crystal  space group  system  method  remark  result
free-standing SnO monolayer with C at the O site  -  -  HSE06 hybrid DFT  such sites, shapes and spins missed their lab check  net spin moment (charge 0) 0.0 μB; distance from the C atom to its nearest neighbour, Sn (charge 0) 2.20 Å; Bader charge of the C atom (charge 0) -1.40 e; net spin moment (charge -1) 1 μB; distance from the C atom to its nearest neighbour, Sn (charge -1) 2.20 Å; Bader charge of the C atom (charge -1) -1.52 e
O2 on a-HfO2 with 6.7 F per nm²  -  coverage 0.84 per nm², intact  r2SCAN+rVV10  one small patch, and a learned potential made the glass; the surface is metastable, as it has a lower form  net Bader charge on the adsorbate -0.01 e; vacuum level shift on adsorption -0.10 eV; magnitude of the adsorbate's Hirshfeld spin moment 1.95 μB
non-crystalline InGaZnO4 formed by cooling at 270 kelvin per picosecond  -  In atom (neighbours O at 2.14, 2.14, 2.16, 2.18 and 2.24 Å; nearest metal Zn at 3.08 Å; 2.29 Å from the defect) at an O vacancy (charge +1; the missing O was bonded to 2 In, 1 Ga and 1 Zn; nearest metals Ga at 1.9 Å, Zn at 2.0 Å, In at 2.2 Å, In at 2.3 Å and Ga at 3.7 Å)  r2SCAN meta-GGA  a learned potential made the glass; it may ionize in a larger cell; this form is never the stable one in HSE06  net s spin on the atom (in its PAW sphere) 0.028 electrons; net p spin on the atom (in its PAW sphere) 0.008 electrons; net d spin on the atom (in its PAW sphere) 0.003 electrons
methylated amorphous SiO2 as a model for SiOCH, with 2.8 Si–CH3 nm⁻² and 1.4 OH nm⁻²  -  H2 adsorbed on a full inhibitor layer of pivalic acid (bound by tBuCOOH + OH* → C5H9O2* + H2O; 0.7 per nm²), 1.45 nm² cell  r2SCAN+rVV10  this method missed its lab check on layers' densities and losses; one patch of a glass that a learned potential made; the slab may have a lower form  molecular adsorption energy (negative if bound) -0.08 eV
tetragonal ZrO2  -  carbon substitutional on zirconium  DD-RSH-CAM  -  transition level above valence band (+4/+2) 2.14 eV; transition level below conduction band (+4/+2) 4.53 eV; transition level above valence band (+2/0) 2.52 eV; transition level below conduction band (+2/0) 4.15 eV; transition level above valence band (0/-4) 5.17 eV; transition level below conduction band (0/-4) 1.49 eV
β-Si3N4  P63/m  C on Si's site next to O on N's site, charge -2, spin 1/2, on the N site with 3 Si at a mean 1.74 Å, about C1 symmetry, nucleus: Si with 4 N at 1.74 to 1.76 Å, 2.92 Å from the atom with the most spin  r2SCAN on HSE06 geometries  the isotropic part lacks core polarization  isotropic ²⁹Si hyperfine coupling a -36.1 MHz; axial ²⁹Si hyperfine coupling b (A∥ = a + 2b) -2.93 MHz
clean RuAl(110) surface  -  C atom (bonded to 3 C and Ru; one of 2 alike) of intact adsorbed tricarbonyl(2,3-dimethylbutadiene)ruthenium, coverage 1.00 per nm²  r2SCAN on r2SCAN+rVV10 geometries  at best metastable, as a reacted form is lower; a charge-transfer final state, so the main line may lie higher  Bader charge of C (with the core hole, counting its charge) -1.21 e; adsorbate's gain of Bader electrons with the core hole (which overstates the charge transfer) 0.85
clean (111) surface of platinum  -  one impact of a neutral 14.3 eV Xe atom, incident at 45° from the normal, on a line that passes 1.71 Å from Pt at the top and 0.47 Å from Pt at the top, slab at 0 K, at the moment of the greatest force on the projectile  RPBE on r2SCAN geometries  not checked against measurements; one trajectory, not a mean  potential energy (relative to the slab at rest and the projectile far away) 5.95 eV
TiO2 (rutile)  -  stress-free, space group P42/mnm, the ideal rutile cell's axes a ≤ b, single domain at 0 K and fixed strain  r2SCAN+rVV10 with its own Born charges and ε∞  this method missed its lab check; functionals disagree over twofold along one direction; undoped rutile TiO2 comes out much too soft  static permittivity along a 258; static permittivity along b 258; static permittivity along c 414
adsorbed Ir monomer on Ta(110) stretched biaxially by 3%  -  -  RPBE  the same calculation in r2SCAN+rVV10 missed its lab check on metal adatoms  adsorption energy from the free atom (negative if bound) -7.609 eV
bare Mo(110) surface relative to amorphous SiO2 with 4.1 OH nm⁻²  -  initial uptake of triethylaluminium after the inhibitor (dimethylamino)trimethylsilane (100 Pa; a full layer wherever it stays), precursor at 10 Pa  transition-state theory on rev-vdW-DF2//r2SCAN+rVV10 (no better than guessing on published processes)  this method missed its lab check on sticking probabilities; first steps on ideal surfaces, not a film's selectivity; one patch of a glass that a learned potential made; the slab has a lower form; this approach missed its lab check on selectivity; uptake on Mo(110) may be too high; uptake on SiO2 may be too high  log10 of the uptake rate on Mo(110) over that on SiO2 (150 °C) 22.1
TiCpCl adsorbed on Si-terminated C54-TiSi2(111)  -  -  rev-vdW-DF2  -  shortest bond from adsorbate Ti to surface Si 2.64 Å; shortest bond from adsorbate Ti to surface Ti 2.92 Å; shortest bond from adsorbate Cl to surface Ti 2.57 Å; longest Ti-C bond length within the adsorbate 2.40 Å; longest C-C bond length within the adsorbate 1.42 Å; Ti-Cl bond length within the adsorbate 2.51 Å